Simulation summary

When Co on GaN(000-1) is calculated with r2SCAN with HSE06 band edges (remark: this method failed its lab check), the n-type barrier height is 0.99 eV and the p-type barrier height is 2.16 eV.
We ran r2SCAN with HSE06 band edges on the ZrIr$_{2}$/AlN(000$\bar{1}$) interface (remark: this method failed its lab check) and found that its n-type barrier height is 1.55 eV and its p-type barrier height is 4.05 eV.